formula, space group, case, functional, remark, result
Cr4AlGeC2 (11-20), #187, t_film = 4.3 Å, PBEsol+DMFT, -, maximum PM-phase persistent d-shell moment 2.942 Bohr magnetons; max. instantaneous d moment 3.292 Bohr magnetons
Ir-Co compound Ir3Co4, #139, -, PBEsol+DMFT, -, maximum PM-phase persistent d-shell moment 0.913 Bohr magnetons; max. instantaneous d moment 1.672 Bohr magnetons; QP mass enhancement 2.435
Sc-Ru-Co compound Sc2Ru3Co, #166, "Ni_{Co} center, 1 out of 4", PBEsol+DMFT, -, maximum PM-phase persistent d-shell moment 0.378 Bohr magnetons; max. instantaneous d moment 1.533 Bohr magnetons
Co-Pd compound Co3Pd, #123, -, PBEsol+DMFT, -, maximum PM-phase persistent d-shell moment 1.144 Bohr magnetons; max. instantaneous d moment 1.732 Bohr magnetons
Fe6CSi2, P-62m, -, PBEsol+DMFT, -, maximum PM-phase persistent d-shell moment 1.438 Bohr magnetons; max. instantaneous d moment 2.093 Bohr magnetons
InMnF3, Ama2, -, PBEsol+DMFT, not the ground state, maximum PM-phase persistent d-shell moment 4.911 Bohr magnetons; max. instantaneous d moment 4.920 Bohr magnetons
W-Cu-Pt-Ni compound W2Cu5Pt7Ni2, #121, -, PBEsol+DMFT, -, maximum PM-phase persistent d-shell moment 0.216 Bohr magnetons; max. instantaneous d moment 0.993 Bohr magnetons; QP mass enhancement 1.172
stannite Cu2ZnGeS4, #121, "Ti_{Zn} center, 1 out of 5", PBEsol+DMFT, -, maximum PM-phase persistent d-shell moment 1.748 Bohr magnetons; max. instantaneous d moment 2.093 Bohr magnetons
Mn-Au-Cd compound MnAu6Cd2, #12, -, PBEsol+DMFT, not the ground state, maximum PM-phase persistent d-shell moment 3.882 Bohr magnetons; max. instantaneous d moment 3.965 Bohr magnetons
Rh-Pt compound Rh2Pt, #164, "(0001) facet, t_film = 6.6 Å", PBEsol+DMFT, -, maximum PM-phase persistent d-shell moment 0.292 Bohr magnetons; max. instantaneous d moment 1.343 Bohr magnetons; QP mass enhancement 1.303
Co-Al compound Co3Al, #187, "(11-20) facet, t_film = 6.4 Å", PBEsol+DMFT, -, maximum PM-phase persistent d-shell moment 1.454 Bohr magnetons; max. instantaneous d moment 1.823 Bohr magnetons; QP mass enhancement 2.768
cobalt chromium arsenide CoCrAs2, #31, -, PBEsol+DMFT, -, maximum PM-phase persistent d-shell moment 1.824 Bohr magnetons; max. instantaneous d moment 2.533 Bohr magnetons
Ti-V-W compound Ti2V2W3, #166, "(10-11) facet, t_film = 7.5 Å", PBEsol+DMFT, -, maximum PM-phase persistent d-shell moment 1.570 Bohr magnetons; max. instantaneous d moment 2.408 Bohr magnetons
Fe-Ga-Al compound Fe2GaAl, #225, "V_{Ga} (q = 0) center, supercell size: 32 atoms", PBEsol+DMFT, -, maximum PM-phase persistent d-shell moment 1.378 Bohr magnetons; max. instantaneous d moment 2.091 Bohr magnetons
LaCoBC, #129, "B_{C} (q = 0) center, supercell size: 32 atoms", PBEsol+DMFT, -, maximum PM-phase persistent d-shell moment 0.402 Bohr magnetons; max. instantaneous d moment 1.475 Bohr magnetons
Ti9GeTe17, R3m, -, PBEsol+DMFT, -, maximum PM-phase persistent d-shell moment 0.099 Bohr magnetons; max. instantaneous d moment 1.556 Bohr magnetons
Co2FeSi, Fm-3m, "Na substituting for Co, 1 in 16", PBEsol+DMFT, -, maximum PM-phase persistent d-shell moment 2.531 Bohr magnetons; max. instantaneous d moment 2.726 Bohr magnetons
Ti2Ru3Ni2Al3, P4mm, "(110) surface, 4.3 Å film", PBEsol+DMFT, -, maximum PM-phase persistent d-shell moment 0.171 Bohr magnetons; max. instantaneous d moment 1.577 Bohr magnetons; QP mass enhancement 1.200
rhombohedral LaCuO3, -, "Cl_{Cu} center, 1 out of 8", PBEsol+DMFT, -, maximum PM-phase persistent d-shell moment 0.260 Bohr magnetons; max. instantaneous d moment 0.957 Bohr magnetons
Fe-Co-Ni compound FeCo2Ni, #123, -, PBEsol+DMFT, -, maximum PM-phase persistent d-shell moment 2.071 Bohr magnetons; max. instantaneous d moment 2.492 Bohr magnetons
Ta-Nb-W compound TaNbW6, #123, "V_{Ta} (q = 0) center, supercell size: 32 atoms", PBEsol+DMFT, -, maximum PM-phase persistent d-shell moment 0.013 Bohr magnetons; max. instantaneous d moment 1.695 Bohr magnetons
MoVS3Te, P3m1, "Fe substituting for Mo (3-fold site), 1 in 6", PBEsol+DMFT, -, maximum PM-phase persistent d-shell moment 0.722 Bohr magnetons; max. instantaneous d moment 1.959 Bohr magnetons
MnCoPtGa, F-43m, "(110) surface, 8.4 Å film", PBEsol+DMFT, -, maximum PM-phase persistent d-shell moment 3.902 Bohr magnetons; max. instantaneous d moment 3.999 Bohr magnetons
platinum palladium telluride Pt2PdTe6, #162, -, PBEsol+DMFT, -, maximum PM-phase persistent d-shell moment 0.042 Bohr magnetons; max. instantaneous d moment 0.805 Bohr magnetons; QP mass enhancement 1.012
scandium niobium oxide Sc3NbO, #221, -, PBEsol+DMFT, -, maximum PM-phase persistent d-shell moment 0.426 Bohr magnetons; max. instantaneous d moment 1.878 Bohr magnetons
Y4Co2Ni6SiGe7, #121, -, PBEsol+DMFT, -, maximum PM-phase persistent d-shell moment 0.472 Bohr magnetons; max. instantaneous d moment 1.472 Bohr magnetons; QP mass enhancement 1.442
nickel zinc nitride Ni6Zn2N, -, "(111)-oriented film, ca. 12 Å thick, in the ordered crystal's own setting, outermost Ni sites occupied by Co", PBEsol+DMFT, -, maximum PM-phase persistent d-shell moment 0.980 Bohr magnetons; max. instantaneous d moment 1.628 Bohr magnetons; QP mass enhancement 3.198
V-Cr compound VCr2, #139, "(001) facet, t_film = 4.3 Å", PBEsol+DMFT, -, maximum PM-phase persistent d-shell moment 2.227 Bohr magnetons; max. instantaneous d moment 2.974 Bohr magnetons
Mn2CoS3O3, #8, -, PBEsol+DMFT, -, maximum PM-phase persistent d-shell moment 3.119 Bohr magnetons; max. instantaneous d moment 3.357 Bohr magnetons
barium vanadium nickel phosphide BaVNiP2, #119, "(100) facet, t_film = 7.7 Å", PBEsol+DMFT, -, maximum PM-phase persistent d-shell moment 2.028 Bohr magnetons; max. instantaneous d moment 2.558 Bohr magnetons
Zr-Co-Zn compound Zr2CoZn, #123, -, PBEsol+DMFT, -, maximum PM-phase persistent d-shell moment 0.531 Bohr magnetons; max. instantaneous d moment 1.522 Bohr magnetons
Mn-Ni compound MnNi3, #194, "(0001) facet, t_film = 8.1 Å", PBEsol+DMFT, -, maximum PM-phase persistent d-shell moment 3.789 Bohr magnetons; max. instantaneous d moment 3.891 Bohr magnetons